First-principles data

1. B2CTe (I-42d): r²SCAN calculated density 5.804 g/cm^3, mean nearest-neighbour distance 1.855 Å, lattice constant a 4.586 Å, lattice constant c 8.772 Å, average distance from the Te site to its 4 nearest neighbors 2.295 Å
2. Bi2S2Sb2Se3Te (Cm, no. 8): r²SCAN+D3(BJ) calculated density 6.377 g/cm^3, mean nearest-neighbour distance 2.776 Å, lattice constant a 19.71 Å, unit cell dimension b 4.079 Å, lattice constant c 7.109 Å, lattice angle β of the conventional cell 96.70 degrees
3. CdSe2Zn (P3m1, no. 156), superlattice, 3/3 stacking: r²SCAN calculated density 5.418 g/cm^3, mean nearest-neighbour distance 2.527 Å, lattice constant a 4.152 Å, lattice constant c 20.68 Å, average nearest-neighbor distance around Cd (CN = 4) 2.620 Å, average nearest-neighbor distance around Zn (CN = 4) 2.499 Å
4. niobium(IV) sulfide (C2/m, no. 12): r²SCAN+D3(BJ) calculated density 4.497 g/cm^3, mean nearest-neighbour distance 2.472 Å, average nearest-neighbor distance around Nb (CN = 2) 2.472 Å; vs experiment: NbS2 (phase not stated): density 4.4 g/cm³
5. Hg4Se5TeZn2 (Cm, no. 8): r²SCAN calculated density 7.192 g/cm^3, mean nearest-neighbour distance 2.541 Å, lattice constant a 7.447 Å, unit cell dimension b 12.80 Å, lattice constant c 7.052 Å, lattice angle β of the conventional cell 90.36 degrees
6. quaternary Heusler CoMnNiSn, biaxially strained by -0.5% in the (001) plane: r²SCAN calculated density 8.827 g/cm^3, mean nearest-neighbour distance 2.611 Å, shortest Mn–neighbor distance in the first coordination shell 2.611 Å, longest Mn–neighbour distance in the first coordination sphere 2.611 Å, out-of-plane strain ε⊥ for the (001) orientation 0.599 %
7. Ba2S6TiZr (Fm-3m, no. 225): r²SCAN calculated density 4.216 g/cm^3, mean nearest-neighbour distance 2.633 Å, lattice constant a 9.847 Å, average distance from the S site to its 2 nearest neighbors 2.462 Å
8. H6IrNaPb (P3m1, no. 156): r²SCAN calculated density 6.708 g/cm^3, mean nearest-neighbour distance 1.848 Å, lattice constant a 4.957 Å, lattice constant c 4.984 Å, average distance from the Na site to its 9 nearest neighbors 2.489 Å
9. Ag2Ca4IrN2Rh (I4/mmm, no. 139): r²SCAN calculated density 6.046 g/cm^3, mean nearest-neighbour distance 2.392 Å, lattice constant a 7.131 Å, lattice constant c 7.554 Å, average nearest-neighbor distance around Rh (CN = 2) 1.899 Å, average nearest-neighbor distance around Ir (CN = 2) 1.878 Å
10. CuHfNiSi2 (I-4m2, no. 119): r²SCAN calculated density 8.692 g/cm^3, mean nearest-neighbour distance 2.400 Å, lattice constant a 3.708 Å, lattice constant c 9.916 Å, average distance from the Hf site to its 16 nearest neighbors 2.978 Å
11. FeGaMn2 (F-43m, no. 216): r²SCAN calculated density 7.835 g/cm^3
12. AgGeBi (P3m1): GGA-PBEsol calculated density 9.414 g/cm^3, mean nearest-neighbour distance 2.732 Å, lattice constant a 4.394 Å, lattice constant c 4.108 Å, average distance from the Ag site to its 6 nearest neighbors 2.812 Å
13. Zr3C2 (R-3m): r²SCAN calculated density 6.287 g/cm^3, mean nearest-neighbour distance 2.290 Å, lattice constant a 3.341 Å, lattice constant c 24.41 Å, mean first-shell distance at the Zr site 2.328 Å
14. Br4Cl2InLi2Rb (P-1, no. 2): r²SCAN calculated density 3.223 g/cm^3, mean nearest-neighbour distance 2.656 Å, lattice constant a 6.668 Å, unit cell dimension b 6.696 Å, lattice constant c 8.628 Å, average nearest-neighbor distance around Cl (CN = 3) 2.551 Å
15. WCu4Al3 (I4/mmm): r²SCAN calculated density 8.214 g/cm^3, mean nearest-neighbour distance 2.540 Å, lattice constant a 3.853 Å, lattice constant c 14.13 Å, average distance from the Cu site to its 8 nearest neighbors 2.615 Å
16. indium orthotantalate (I41/a, no. 88): r²SCAN calculated density 8.696 g/cm^3, mean nearest-neighbour distance 1.940 Å, lattice constant a 5.052 Å, lattice constant c 10.77 Å, average distance from the In site to its 8 nearest neighbors 2.283 Å
17. H6Li2OS3 (Cm, no. 8): HSE06+D3 calculated density 1.318 g/cm^3, mean nearest-neighbour distance 1.380 Å, lattice constant a 8.581 Å, unit cell dimension b 9.753 Å, lattice constant c 4.161 Å, lattice angle β of the conventional cell 107.0 degrees
18. K2Li2SnTe4 (C222, no. 21): r²SCAN calculated density 3.779 g/cm^3, mean nearest-neighbour distance 2.980 Å, lattice constant a 6.547 Å, unit cell dimension b 14.76 Å, lattice constant c 6.559 Å, average distance from the Sn site to its 4 nearest neighbors 2.754 Å
19. Cl2HRb (I4/mcm, no. 140): r²SCAN calculated density 2.486 g/cm^3, mean nearest-neighbour distance 2.017 Å, lattice constant a 7.106 Å, lattice constant c 8.326 Å, average nearest-neighbor distance around Rb (CN = 8) 3.400 Å
20. CsK2LaI6 (R3): HSE calculated density 3.391 g/cm^3, mean nearest-neighbour distance 3.319 Å, lattice constant a 8.910 Å, lattice constant c 23.75 Å, average nearest-neighbor distance around K (CN = 6) 3.588 Å
21. BGa2InN4 (R3m, no. 160): r²SCAN calculated density 6.046 g/cm^3, mean nearest-neighbour distance 1.820 Å, lattice constant a 3.136 Å, lattice constant c 31.06 Å, average distance from the B site to its 4 nearest neighbors 1.785 Å
22. LiAu2ZnAl (P3m1): r²SCAN calculated density 9.686 g/cm^3, mean nearest-neighbour distance 2.545 Å, lattice constant a 4.332 Å, lattice constant c 5.202 Å, average distance from the Li site to its 12 nearest neighbors 2.869 Å
23. TiPdCu2 (Pmmn): r²SCAN calculated density 8.716 g/cm^3, mean nearest-neighbour distance 2.588 Å, lattice constant a 4.424 Å, unit cell dimension b 5.206 Å, lattice constant c 4.655 Å, average distance from the Cu site to its 12 nearest neighbors 2.667 Å
24. As2SiO5 (Cmc21): GGA-PBEsol calculated density 3.893 g/cm^3, mean nearest-neighbour distance 1.709 Å, unit cell dimension b 4.889 Å, lattice constant c 5.280 Å, average distance from the As site to its 6 nearest neighbors 2.344 Å